Calculated properties

AlLi2O4V [P2/m], neutral Li-on-Al antisite, 32 atoms per supercell
functional: PBE
average outward relaxation of the first-neighbor shell around the defect: 0.144 angstrom
maximum atomic displacement in the host lattice: 0.173 angstrom

strontium bromide [Pnma], (100) facet, film thickness 5.8 Å
functional: PBEsol
ionization potential (IP): 7.2 eV

t-hafnia, (100) facet, film thickness 8.9 Å
functional: PBEsol
surface energy per unit area: 1.6 J m⁻²

Cd3Mg2O6Zn [Cm]
functional: PBEsol
bulk elastic modulus: 112 GPa

beta-silicon carbide, (110) facet, slab thickness 10.8 Å, H-passivated
functional: HSE06@PBE
electron affinity: 3.0 eV

InSbTe3 [R3m], Br dopant on a Te site (next to 3 Sb), 16.7% Br-doped
functional: PBE+D3(BJ)
lattice parameter along the a axis: 4.256 angstrom
unit-cell edge length c: 30.02 angstrom
average distance from the dopant site to its 3 nearest neighbors: 3.038 angstrom
volume change per atom: 2.042 %

AgAuNi4Sn4 [Pm]
functional: MACE-MPA-0 (machine-learned potential)
bulk elastic modulus: 106 GPa

Pt3Ti [Cmmm], Zr dopant on a Ti site, 25% Zr-doped, under -0.5% (110) epitaxial strain
functional: PBEsol
lattice parameter along the a axis: 5.485 angstrom
unit cell dimension b: 5.605 angstrom
unit-cell edge length c: 3.879 angstrom
average distance from the dopant site to its 12 nearest neighbors: 2.790 angstrom
volume change per atom: 1.264 %